Simulation summary

crystal  space group  system  theory  remark  result  lab value
C10H22Cl4Se2Sn  C2/c, No. 15  P = 1 GPa  HSE06+D3  -  computed bandgap 3.99 eV  -
tetragonal strontium stannate  -  P = 6 GPa  HSE06  -  absorption edge at α = 10 μm⁻¹ 5.635 eV; reflectance at 589 nm 9.226 %; optical constant n at 589 nm 1.873; 589 nm extinction coefficient 0.000; optical constant n at 193 nm 2.092; 193 nm extinction coefficient 0.216  -
TaAg5  C2/m, No. 12  -  r2SCAN+rVV10  -  volume per atom 16.9 Å^3/atom  -
orthorhombic ZnSiN2  Pna21  +4.5% shear strain between [001] and [100]  HSE06  -  average nearest-neighbour interatomic distance 1.811 Å; minimum distance from Si to its nearest neighbors 1.728 Å; longest Si bond length in the first coordination shell 1.753 Å  -
PbSeS  P4/mbm, No. 127  -  mBEEF  -  volume per atom 25.9 Å^3/atom  -
ScGaCl6  C2, No. 5  -  PET-MAD-S 1.6+D3(BJ) (machine-learned potential)  -  volume per atom 24.3 Å^3/atom  -
MoNi4  R-3m, No. 166  fixed MoPd4 cell  r2SCAN  -  average nearest-neighbour interatomic distance 2.714 Å; ⟨d⟩ from the Ni site to its 12 NNs 2.763 Å  -
CaIr2In2  P21/m  -  MACE-MPA-0 (machine-learned potential)  -  B0 82 GPa  -
UPd5Al2  I4/mmm, No. 139  (110) biaxial strain, ε = +1.5%  PBEsol  -  (110) out-of-plane strain -1.588 %  -
Ag7Cu  R-3m, No. 166  -3% biaxial (0001) strain at constant perpendicular cell length  r2SCAN  -  average nearest-neighbour interatomic distance 2.745 Å; minimum distance from Cu to its nearest neighbors 2.657 Å; longest Cu bond length in the first coordination shell 2.798 Å  -
KMn2S2  I4/mmm  -  PBEsol+SOC  doubtful  density of states N(E) averaged over approximately EF ± 0.2 eV 0.688 states/eV per atom  -
CeAs5  P21/m, No. 11  -  PBEsol  -  average distance from the As site to its first coordination shell 2.488 Å  -
FrLiHgS2  I-4m2  -  PBEsol  -  polycrystalline shear wave velocity 1.621 km s⁻¹; elastic Debye temperature θD 182.2 K  -
Kr  P63/mmc  at 2 GPa  HSEsol  -  conduction-band effective mass 0.41 m_0  Kr (solid, Fm-3m) at ambient pressure: electron mass 0.5 m_e (from Wannier series of methyl iodide impurity, impurity absorption spectra)
Y6NbO12  R-3, No. 148  -  r2SCAN  -  formation energy from the elements -3.68 eV/atom  -
spinel nickel germanate  -  -  PBEsol  -  volume per atom 9.8 Å^3/atom  -